Calculated properties

We ran PBEsol on Sn$_{5}$PbC$_{4}$Ge$_{2}$ [P1] and found that its longitudinal wave velocity of the polycrystalline aggregate is 4.780 km/s, its shear sound speed (polycrystalline) is 2.745 km/s and its θ$_{D}$ from elastic constants is 335.0 K.
When Pt$_{5}$AlGe [P4/mmm] is calculated with PBEsol, the average volume per atom is 15.4 Å^3/atom.
We ran HSE06 on PdCuZn$_{4}$ [C2/m] and found that its formation energy from the elements is -0.30 eV/atom.
When BaTaNbO6 [Cm] is calculated with r²SCAN+rVV10, the formation energy from the elements is -3.18 eV/atom.
When Sn$_{2}$SiGe$_{2}$ [R3m] is calculated with optB88-vdW, the density of states N(E) averaged over approximately E$_{F}$ ± 0.4 eV is 0.061 states/eV per atom.
When Sc$_{2}$Si$_{3}$Ge [R-3m] is calculated with r2SCAN, the average volume per atom is 16.5 Å^3/atom.
When Hf$_{3}$BN$_{2}$ [Immm] is calculated with r2SCAN (remark: without LO-TO splitting), the highest-frequency Γ mode without LO–TO splitting is 677 1/cm.
When SrAgLaIn [P4mm] is calculated with HSE06 (remark: without LO-TO splitting), the highest-frequency Γ mode without LO–TO splitting is 113 1/cm.
When NaCaAsO4 [I-4] is calculated with LDA, the formation energy from the elements is -2.06 eV/atom.
When Ba$_{2}$La$_{2}$AgAuSe$_{2}$Te$_{4}$ [Amm2] is calculated with r2SCAN (remark: doubtful: it includes the strain energy of another functional's geometry), the formation energy from the elements is -1.64 eV/atom.
When KPtO$_{6}$I [P312] (+0.75% equibiaxial strain in (11-20)) is calculated with r2SCAN, the lattice parameter a is 5.207 Å, the c is 6.064 Å, the crystallographic density D$_{x}$ is 5.364 g/cc, the avg. NN distance r$_{NN}$ is 2.016 Å, the shortest center-to-vertex distance in the I coordination polyhedron is 1.912 Å and the distance from iodine to the furthest atom in its first coordination sphere is 1.914 Å.
We ran r²SCAN+rVV10 on Mn$_{2}$F$_{3}$I [Cm] (remark: not the ground state) and found that its average volume per atom is 21.2 Å^3/atom.